DFT results

Formula & Case & Functional & Remark & Cartesian force constant between the bond's two atoms (along the bond) [eV/Å²] \\
\hline
pristine Ir(111) & band of the symmetric C-H stretch of CH2 bonded to C and Ir (mixed with the antisymmetric C-H stretch of CH3 bonded to C; one mode per cell) at the reacting site after the step ZnEt2 → ZnEt* + Et*, 1.0 nm² cell & r²SCAN+rVV10 & noisy force constants; the product may have lower forms & 29.4 \\
pristine InP(110) & band of the Hf-Cl stretch of Cl bonded to Hf (one mode per cell) at the reacting site after the step HfCl4 → HfCl3* + Cl*, 1.5 nm² cell & r²SCAN+rVV10 & noisy force constants; the product may have lower forms & 17.7 \\